Computed values

HISS predicts that In6AlSb7 (R3) has a volume of 33.5 Å³/atom. PET-MAD-S 1.6+D3(BJ) (machine-learned potential) gives orthorhombic InAgTeS (I2₁2₁2₁) (under uniaxial strain of -2% in the [100] direction) a volume of 28.1 Å³/atom. PBEsol predicts that tetragonal NbTl₂O₃F (I4mm) (under uniaxial strain of -1.5% in the [100] direction) has a volume of 16.5 Å³/atom. r2SCAN predicts that cubic CuIrBa₂O₆ (Fm3̄m) has a volume of 13.2 Å³/atom. PBEsol predicts that TiTa2Mo (F-43m) has a volume of 16.5 Å³/atom. r2SCAN predicts that cubic LiRb₂NF₆ (Fm3̄m) has a volume of 12.9 Å³/atom. r2SCAN gives rhombohedral TiV₄C₅ (R3̄m) ((0001) biaxial strain, ε = +1%) a volume of 9.3 Å³/atom. PET-OMat-S (machine-learned potential) predicts that Fe2Ni (P-3m1) (-3% biaxial strain in the (11-20) plane) has a volume of 10.9 Å³/atom.